First-principles data

formula  case  method  remark  zero-point correction to the energy of the molecule beside the bond before it reacts (relative to the free gas and the empty glass) [eV]  zero-point correction to the reaction energy (from the free gas and the empty glass) [eV]
amorphous CaMgSi2O6  reaction Si-O + NH3 → Si-NH2 + H-O of one molecule with one Si-O bond, at one 1.65 Å bond picked for a low product, with the attacked Si bonded to 4 O, and the leaving O to 1 Si and 2 Mg at angles of 113° and 125° to the bond  r2SCAN+rVV10  a learned potential made the glass; other bonds change too  0.13  0.12
x = 1.75 composition of a-SiOₓ modeled by Si40O70  reaction Si-O + HCl → Si-Cl + H-O of one molecule with one Si-O bond, at one 1.65 Å bond picked for a low transition state, with the attacked Si bonded to 3 O and 1 Si, and the leaving O to 2 Si at an angle of 146° to the bond  r2SCAN+rVV10  the glass is a bond-switching model  0.05  0.14